{"compound": "reaction Ru(C2H5)Cp(CO)2* → Ru(cyclo[CCHCHCHCH])(C2H5)(CO)2* + H* on Ru(0001) precovered with 1.9 (Cp) per nm²", "system": "lateral cell area: 1.59 nm²", "method": "r2SCAN+rVV10//rev-vdW-DF2", "remark": "the same calculation in rev-vdW-DF2 missed its lab check on clean surfaces' barriers", "activation barrier from the adsorbed reactant [eV]": 0.22, "energy of the transition state relative to the gas-phase reactant [eV]": -3.09, "energy of the transition state less that on the clean surface, both relative to the gas [eV]": 0.08}
{"compound": "dissociation of adsorbed NH2NH into adsorbed NH2N and H on Mo(321)", "method": "RPBE//rev-vdW-DF2", "activation barrier from the adsorbed reactant [eV]": 0.99}